## zincite (zinc oxide), iridium on the zinc site (IrZn), charge 0, spin 3/2, about C3v symmetry, nucleus: Zn with 4 O at 1.97 Å, 3.31 Å from the atom with the most spin, mean of 3 alike
PBEsol on HSE06 geometries results
remark: the isotropic part lacks core polarization
⁶⁷Zn Fermi contact parameter a: 0.69 MHz
⁶⁷Zn dipolar hyperfine coupling T (A∥ = a_iso + 2T): -0.19 MHz